Simulation summary

According to HSE06 ΔSCF on r²SCAN+rVV10 geometries, a C atom (bonded to 3 H and C) of intact adsorbed EtSH on hydroxylated wurtzite ZnO(0001) surface with 5.6 OH per nm² in bridge sites (coverage 0.92 per nm²) (remark: its lab check passed, but had no case like this; the slab has an unscreened polarization field; the slab's own field lowers the top's lines by roughly 0.2 eV against the substrate's; at best metastable, as a reacted form is lower; a bond of the surface opens) has a core-level C 1s binding energy (from the vacuum level of the adsorbate-free surface, calibrated to one measured line) of 288.99 eV.

At the RPBE level, intergranular diffusion of P along the Σ5 (310)[001] symmetrical tilt boundary in fcc Ir (remark: the same calculation in r2SCAN missed its lab check) shows an activation energy including any defect formation (along [001]) of 1.49 eV, an activation energy including any defect formation (along [1-30]) of 1.52 eV, an activation energy in the easiest direction minus the bulk's of -0.56 eV and an activation energy in the easiest direction minus the bulk's, plus the segregation energy of -2.71 eV.

According to harmonic transition-state theory on RPBE//rev-vdW-DF2, the reaction SiHCl3* → SiHCl2* + Cl* on Si-terminated TaSi2(10-12) precovered with 7.9 CH3O per nm² (1.53 nm² cell) (remark: the surface itself rearranges; the layer rearranges into a lower form than its reference; an adsorbed state may be short-lived; the layer has a lower arrangement that the search missed; counts from the reactant's rearranged layer; the top may be too high, as its layer is in a higher form than the reactant's; the search may have missed a lower arrangement of the layer; may include a further rebuilding of the surface; the barrier may be too low, as DFT didn't follow the whole path; the reactant is unbound in this method, so this means little) has a log10 of the forward rate constant in s⁻¹ (200 °C) of -5.3, a log10 of the forward rate constant in s⁻¹ (300 °C) of -2.4 and a log10 of the forward rate constant in s⁻¹ (400 °C) of -0.3.

At the HSE06 hybrid DFT level, a rhodium-for-lithium substitution in ferroelectric lithium metaniobate shows a zero phonon line (electron capture at charge +3) of 3.54 eV, a relaxation energy (electron capture at charge +3) of 0.85 eV, a mean phonon energy (electron capture at charge +3) of 74 meV, a lower bound on the Huang Rhys factor (electron capture at charge +3) of 11.5, a classical barrier to nonradiative capture (electron capture at charge +3) of 2.12 eV and an emission peak if radiative (electron capture at charge +3) of 2.69 eV.

According to r²SCAN+rVV10, the reaction O-SiH2(NHtBu)* + iPrOH → O-SiH2(OiPr)* + tBuNH2 (co-reactant's ligand exchange; following O-H* + SiH2(NHtBu)2 → O-SiH2(NHtBu)* + tBuNH2; the grafted Si is bonded to one O of the surface) on α-cristobalite SiO2(101) with 4.9 single silanols per nm² (1.63 nm² cell) has a highest occupied level of the slab (before the step, relative to vacuum) of -6.45 eV, a lowest unoccupied level of the slab (before the step, relative to vacuum) of -1.18 eV and a change in the cell's outward dipole (at the transition state, from the surface before the step) of 0.34 e Å.

At the r²SCAN+rVV10//rev-vdW-DF2 level, the reaction Si2H6* → SiH3SiH2* + H* on Si-terminated IrSi(011) (axes b < a < c) precovered with 2.5 CH2CHCH2 per nm² (1.57 nm² cell) (remark: the same calculation in rev-vdW-DF2 missed its lab check on clean surfaces' barriers; it may split as it lands; the saddle has no imaginary mode on a rigid slab; the saddle is mainly another motion than the bond's breaking) shows an activation barrier from the adsorbed reactant of 0.23 eV.

At the r2SCAN meta-GGA level, a Zn atom (bonded to 4 O; 3.66 Å from the defect) at an O vacancy (charge 0; the missing O was bonded to 2 In and 2 Zn; nearest metals Zn at 1.6 Å, Zn at 1.8 Å, In at 1.8 Å, In at 2.5 Å and Zn at 3.7 Å) in amorphous In-Ga-Zn oxide (In:Ga:Zn = 3:1:1) (remark: such values missed their lab check; a learned potential made the glass) shows a quadrupole coupling C_Q of ⁶⁷Zn of -30.5 MHz and a field-gradient asymmetry η of 0.12.

At the ωB97M-V with measured sublimation enthalpies and rev-vdW-DF2's formation energy of the solid level, the reaction Ti(CH3CH(CH3)O)4(g) + 2 SiHCl3(g) → TiSi2(s) + 4 CH3C(CH3)O(g) + 6 HCl(g) (remark: this method missed its lab check) shows a reaction enthalpy at 298 K of 8.90 eV.

According to rev-vdW-DF2, an ordered monolayer of the phosphonic acid C11H26NO3P (R-PO(OH)2 → RPO3H* + H*, R = 11-aminoundecyl, H* on a surface anion) on pristine m-ZrO2(-111) (4.51 molecules per nm², 2 per cell) (remark: this kind of calculation missed its lab check; such tilts were far too large; a proton has passed between the heads, so the equation gives their average form) has a mean tilt of the tails from the surface normal of 35.5 degrees.

At the r²SCAN+rVV10 level, a surface Ti atom (bonded to 4 O, and to O of the adsorbate; 1.5 Å below the adsorbate-free surface's top heavy atom) beside the adsorbed product of the step OH* + EtOH → OEt* + H2O on hydroxylated anatase TiO2(001) surface (4.7 terminal OH/nm²) (coverage 0.78 per nm²) (remark: the real surface's full reconstruction is left out; the product may have lower forms) shows a shortest bond length Ti-O of 1.77 Å, a longest bond length Ti-O of 2.03 Å and a bond length Ti-O (to the adsorbate) of 1.82 Å.

According to r2SCAN meta-GGA, an O vacancy near the HfO2/In-terminated InP(001) interface (2.1 Å into the amorphous HfO2 from interface 1, the upper cation-terminated (001) face of InP against HfO2, at a site bonded to 3 Hf, Fermi level at the VBM of InP, against O2 molecules) (remark: one site in one model; includes a wider rearrangement of the stack; the carrier is trapped on other atoms nearby; not converged with the cell's size; not checked against measurements) has a formation energy (charge 0) of 4.29 eV.

At the rev-vdW-DF2 level, (CH3)2NNH2(ads) → CH3N(CH2)NH2(ads) + H(ads) on chd-precovered (1.9 nm⁻²) Ru(0001) (1.59 nm² cell, chd: 1,3-cyclohexadiene) shows a C-H distance in the transition state (breaking bond) of 1.40 Å, a magnitude of the transition state's imaginary frequency (rigid slab) of 838 cm-1, a net Bader charge on the adsorbate in the transition state of -0.02 e and a zero-point correction to the forward barrier of -0.15 eV.